DFT results

NaCrHfTe4 (Cm), AFM, alternating (110) planes by r²SCAN+rVV10 -> maximum site-projected spin moment 3.259 μB
SbNiF6 (R-3), 6 GPa by hybrid DFT (HSE06) -> maximum site-projected spin moment 1.737 μB
inverse Heusler Mn2CoAl by hybrid DFT (HSE06) (remark: doubtful) -> maximum site-projected spin moment 3.722 μB
vanadium dioxide (Pbcn) by DFT-PBEsol (remark: doubtful: two programs disagree under PBEsol) -> maximum site-projected spin moment 1.065 μB
CrSiO3 (Pmma), spins up-up-down by rev-vdW-DF2 -> maximum site-projected spin moment 3.535 μB, energy relative to the ferromagnetically initialized state -82.51 meV per Cr atom
Y2MnS4 (Cmc21), spins alternating (001) planes by TM -> maximum site-projected spin moment 4.278 μB
Ba4MgCr5O15 (P2/m) by DFT (r2SCAN) -> maximum site-projected spin moment 2.150 μB
Ni2GeO4 (Fd-3m) by DFT-PBEsol -> maximum site-projected spin moment 1.538 μB; vs experiment: ordered moment = 2.2 μB (spinel, for Ni, neutron diffraction)
Lu3MnFeSb3O14 (R-3m), using the La3MnFeSb3O14 cell parameters by hybrid DFT (HSE06) -> maximum site-projected spin moment 4.607 μB
thallium cobalt trichloride (P63/mmc), all spins aligned parallel by DFT-PBEsol -> maximum site-projected spin moment 2.400 μB, electronic density of states near the Fermi level (within about 0.4 eV) 0.709 states/eV per atom, spin polarisation in the vicinity of the Fermi level -68.11 %
Cu3As2O8 (P-1), uniaxial strain ∥ [100]: -2.25% by r²SCAN+rVV10 (remark: not the ground state) -> maximum site-projected spin moment 0.721 μB
Cs2FeF5 (P4/mmm) by hybrid DFT (HSE06) -> maximum site-projected spin moment 4.230 μB